## Ga₃FeN₄ (P-43m)
AM05 results
remark: not the ground state; doubtful: it includes the strain energy of another functional's geometry
ΔH_mix relative to GaN (F-43m) and FeN (F-43m): 207.0 meV atom⁻¹